First-principles data

r2SCAN meta-GGA run on tetragonal barium iron iridium arsenide (BaFeIrAs2) (space group I-4m2) finished: 4s-projected electron count per As site in the occupied bands = 1.7, occupied As 4s band centre relative to EF = -11.89 eV, 4p-projected electron count per As site in the occupied bands = 4.0, occupied As 4p band centre relative to EF = -4.14 eV
r2SCAN meta-GGA run on ScPd (space group Pnma) finished: 3d-projected electron count per Sc site in the occupied bands = 1.7, occupied Sc 3d band centre relative to EF = -2.19 eV, 4d-projected electron count per Pd site in the occupied bands = 9.3, occupied Pd 4d band centre relative to EF = -3.67 eV
r2SCAN meta-GGA run on rhombohedral potassium rhodium iridium selenide (K4RhIr3Se8) (space group R-3m) finished: 3p-projected electron count per K site in the occupied bands = 6.0, barycentre of the filled part of the K 3p band referenced to the valence band edge Ev = -14.65 eV, 4d-projected electron count per Rh site in the occupied bands = 8.0, barycentre of the filled part of the Rh 4d band referenced to the valence band edge Ev = -2.30 eV, 5d-projected electron count per Ir site in the occupied bands = 7.7, barycentre of the filled part of the Ir 5d band referenced to the valence band edge Ev = -2.36 eV
r2SCAN meta-GGA run on CoNiB (space group Fmmm) finished: 3d-projected electron count per Co site in the occupied bands = 7.7, occupied Co 3d band centre relative to EF = -2.67 eV, 3d-projected electron count per Ni site in the occupied bands = 8.8, occupied Ni 3d band centre relative to EF = -2.40 eV, 2p-projected electron count per B site in the occupied bands = 2.8, occupied B 2p band centre relative to EF = -5.35 eV
r2SCAN+rVV10 run on monoclinic francium antimonide (FrSb2) (space group C2/m) finished: 5s-projected electron count per Sb site in the occupied bands = 1.8, barycentre of the filled part of the Sb 5s band referenced to the valence band edge Ev = -9.06 eV, 5p-projected electron count per Sb site in the occupied bands = 3.5, barycentre of the filled part of the Sb 5p band referenced to the valence band edge Ev = -2.43 eV
r2SCAN meta-GGA run on monoclinic hafnium zirconium niobium nitride (HfZr2NbN4) (space group P2/m) finished: 5d-projected electron count per Hf site in the occupied bands = 2.3, occupied Hf 5d band centre relative to EF = -4.96 eV, 4d-projected electron count per Zr site in the occupied bands = 2.4, occupied Zr 4d band centre relative to EF = -4.50 eV, 4d-projected electron count per Nb site in the occupied bands = 3.6, occupied Nb 4d band centre relative to EF = -3.73 eV
r2SCAN meta-GGA run on rhombohedral Ca-Mg-Ag compound Ca3Mg2Ag7 (space group R-3m) finished: 4d-projected electron count per Ag site in the occupied bands = 9.9, occupied Ag 4d band centre relative to EF = -5.03 eV
r2SCAN+U run on rhombohedral Mn3Sb(PO4)6 (space group R3) finished: 3d-projected electron count per Mn site in the occupied bands = 4.7, occupied Mn 3d band centre relative to EF = -4.16 eV, 5s-projected electron count per Sb site in the occupied bands = 0.6, occupied Sb 5s band centre relative to EF = -10.46 eV, 5p-projected electron count per Sb site in the occupied bands = 1.1, occupied Sb 5p band centre relative to EF = -7.09 eV
r2SCAN meta-GGA run on orthorhombic scandium nickel silicide (Sc3Ni2Si4) (space group Pnma) finished: 3d-projected electron count per Sc site in the occupied bands = 2.0, occupied Sc 3d band centre relative to EF = -2.21 eV, 3d-projected electron count per Ni site in the occupied bands = 8.9, occupied Ni 3d band centre relative to EF = -2.48 eV, 3p-projected electron count per Si site in the occupied bands = 3.1, occupied Si 3p band centre relative to EF = -3.57 eV
r2SCAN meta-GGA run on EuPd2Sn2 (space group P4/nmm) finished: 5d-projected electron count per Eu site in the occupied bands = 1.6, occupied Eu 5d band centre relative to EF = -2.81 eV, 4f-projected electron count per Eu site in the occupied bands = 6.8, occupied Eu 4f band centre relative to EF = -0.31 eV, 4d-projected electron count per Pd site in the occupied bands = 9.3, occupied Pd 4d band centre relative to EF = -3.33 eV
r2SCAN+rVV10 run on Cs2PtTeSe (space group Imm2) finished: 5p-projected electron count per Te site in the occupied bands = 4.7, barycentre of the filled part of the Te 5p band referenced to the valence band edge Ev = -2.47 eV, 4p-projected electron count per Se site in the occupied bands = 4.9, barycentre of the filled part of the Se 4p band referenced to the valence band edge Ev = -2.55 eV
r2SCAN meta-GGA run on monoclinic La-Y-Co compound LaY3Co (space group C2/m) finished: 3d-projected electron count per Co site in the occupied bands = 8.0, occupied Co 3d band centre relative to EF = -1.88 eV
r2SCAN meta-GGA run on La2Au2Ga3 (space group C2/m) finished: 5d-projected electron count per La site in the occupied bands = 2.2, occupied La 5d band centre relative to EF = -2.32 eV, 4f-projected electron count per La site in the occupied bands = 0.2, occupied La 4f band centre relative to EF = -1.92 eV, 5d-projected electron count per Au site in the occupied bands = 9.5, occupied Au 5d band centre relative to EF = -4.95 eV
r2SCAN+rVV10 run on triclinic C11H12ClN3O (space group P-1) finished: 2p-projected electron count per C site in the occupied bands = 2.8, barycentre of the filled part of the C 2p band referenced to the valence band edge Ev = -5.16 eV, 1s-projected electron count per H site in the occupied bands = 0.6, barycentre of the filled part of the H 1s band referenced to the valence band edge Ev = -5.93 eV, 2p-projected electron count per O site in the occupied bands = 5.0, barycentre of the filled part of the O 2p band referenced to the valence band edge Ev = -3.45 eV
r2SCAN meta-GGA run on rhombohedral lead yttrium cadmium oxide (PbY2CdO6) (space group R3) finished: 6s-projected electron count per Pb site in the occupied bands = 1.0, barycentre of the filled part of the Pb 6s band referenced to the valence band edge Ev = -6.63 eV, 6p-projected electron count per Pb site in the occupied bands = 0.9, barycentre of the filled part of the Pb 6p band referenced to the valence band edge Ev = -2.89 eV, 4d-projected electron count per Y site in the occupied bands = 1.2, barycentre of the filled part of the Y 4d band referenced to the valence band edge Ev = -2.20 eV
r2SCAN meta-GGA run on tetragonal LaPtGeO (space group P4/nmm) finished: 4s-projected electron count per Ge site in the occupied bands = 1.5, occupied Ge 4s band centre relative to EF = -8.97 eV, 4p-projected electron count per Ge site in the occupied bands = 2.8, occupied Ge 4p band centre relative to EF = -3.64 eV, 2p-projected electron count per O site in the occupied bands = 4.7, occupied O 2p band centre relative to EF = -4.24 eV
r2SCAN meta-GGA run on YRuGa (space group Pnma) finished: 4p-projected electron count per Ga site in the occupied bands = 2.1, occupied Ga 4p band centre relative to EF = -2.67 eV
r2SCAN+rVV10 run on rhombohedral potassium lanthanum yttrium telluride (K4LaY3Te8) (space group R-3m) finished: 5s-projected electron count per Te site in the occupied bands = 1.7, barycentre of the filled part of the Te 5s band referenced to the valence band edge Ev = -9.99 eV, 5p-projected electron count per Te site in the occupied bands = 4.8, barycentre of the filled part of the Te 5p band referenced to the valence band edge Ev = -1.58 eV
r2SCAN meta-GGA run on tetragonal Mg-Pd-In compound Mg4Pd5In (space group P4/mmm) finished: 4d-projected electron count per Pd site in the occupied bands = 9.6, occupied Pd 4d band centre relative to EF = -3.22 eV, 5s-projected electron count per In site in the occupied bands = 1.1, occupied In 5s band centre relative to EF = -6.59 eV, 5p-projected electron count per In site in the occupied bands = 2.3, occupied In 5p band centre relative to EF = -3.68 eV
r2SCAN meta-GGA run on monoclinic zirconium titanium gold nitride (Zr2Ti4Au3N3) (space group C2/c) finished: 2p-projected electron count per N site in the occupied bands = 4.1, occupied N 2p band centre relative to EF = -5.36 eV
r2SCAN+U run on tetragonal barium copper americium oxide (Ba2Cu3AmO6) (space group P4/mmm) finished: 5p-projected electron count per Ba site in the occupied bands = 5.9, barycentre of the filled part of the Ba 5p band referenced to the valence band edge Ev = -12.27 eV, 3d-projected electron count per Cu site in the occupied bands = 9.4, barycentre of the filled part of the Cu 3d band referenced to the valence band edge Ev = -4.14 eV, 6d-projected electron count per Am site in the occupied bands = 1.2, barycentre of the filled part of the Am 6d band referenced to the valence band edge Ev = -4.56 eV
r2SCAN meta-GGA run on monoclinic Sc6BiAs2Se3 (space group C2/m) finished: 4s-projected electron count per As site in the occupied bands = 1.6, occupied As 4s band centre relative to EF = -11.65 eV, 4p-projected electron count per As site in the occupied bands = 4.1, occupied As 4p band centre relative to EF = -3.53 eV, 4p-projected electron count per Se site in the occupied bands = 4.8, occupied Se 4p band centre relative to EF = -4.91 eV
r2SCAN+rVV10 run on monoclinic Rb3IBrF (space group C2/m) finished: 4p-projected electron count per Rb site in the occupied bands = 6.0, barycentre of the filled part of the Rb 4p band referenced to the valence band edge Ev = -8.97 eV, 5p-projected electron count per I site in the occupied bands = 5.7, barycentre of the filled part of the I 5p band referenced to the valence band edge Ev = -0.26 eV, 4p-projected electron count per Br site in the occupied bands = 5.8, barycentre of the filled part of the Br 4p band referenced to the valence band edge Ev = -0.84 eV
r2SCAN meta-GGA run on orthorhombic Hf-Zr-Rh compound HfZr2Rh (space group Cmcm) finished: 5d-projected electron count per Hf site in the occupied bands = 2.8, occupied Hf 5d band centre relative to EF = -1.76 eV, 4d-projected electron count per Zr site in the occupied bands = 3.1, occupied Zr 4d band centre relative to EF = -1.64 eV, 4d-projected electron count per Rh site in the occupied bands = 8.3, occupied Rh 4d band centre relative to EF = -3.22 eV